Compound; Space group; Case; Method; Result
As6S5; P1, No. 1; spin polarisation off; r2SCAN+rVV10; "mass per unit volume 3.53 g/cm³; cohesive energy 3.18 eV per atom"
AlFe9; P4/nmm, No. 129; -; r²SCAN; "mass per unit volume 7.36 g/cm³; ΔE vs. competing phases 56 meV atom⁻¹; cohesive energy 4.59 eV per atom; density of states at the Fermi level 0.74 per eV per atom"